Computed values

α-cristobalite SiO2(101) with 4.9 single silanols per nm², band of the Si-O stretch of OH bonded to Si (mixed with the bend of OH bonded to Si; motion of the slab's own bonds; the higher in wavenumber of 2 such; one mode per cell) at the reacting site before the step O-SiMe3* + SiH2(NEt2)2 → O-SiH2(NEt2)* + SiMe3(NEt2) (earlier: SiMe3(NMe2) binds at O-H and loses NMe2 as HNMe2), 1.6 nm² cell / r2SCAN+rVV10 (remark: not checked against measurements) / IR intensity per cell from the dynamic dipole normal to the surface: 2.4 km/mol
(0001)-oriented β-Si₃N₄ with 6.0 NH₂ and 6.0 NH surface species per nm², band of the bend of CH bonded to two C and Ru (mixed with the C-C stretch of CH2 bonded to two C; the 4th highest in wavenumber of 7 such; one mode per cell) at the reacting site after the step Ru(chd)(CO)3 → Ru(chd)(CO)2* + CO (chd = 1,3-cyclohexadiene), cell area 1.5 nm² / rev-vdW-DF2 (remark: not checked against measurements; the product may have lower forms) / IR intensity per cell from the dynamic dipole normal to the surface: 0.0 km/mol
pristine Cu(111), band of the symmetric Ru-C stretch of CH bonded to two C and Ru (one mode per cell) at the reacting site after the step RuCp2 → Ru(C5H5)* + C5H5*, cell area 0.9 nm² / rev-vdW-DF2 (remark: not checked against measurements; the product may have lower forms) / IR intensity per cell from the dynamic dipole normal to the surface: 2.0 km/mol
bare Mo(110), band of the symmetric Mo-Si stretch of SiH bonded to four Mo (one mode per cell) at the reacting site before the step SiH2* → SiH* + H* (earlier: SiH4 dissociates at its bond to H, then the fragment gives H to the face), 1.1 nm² cell / r2SCAN+rVV10 (remark: not checked against measurements) / IR intensity per cell from the dynamic dipole normal to the surface: 1.5 km/mol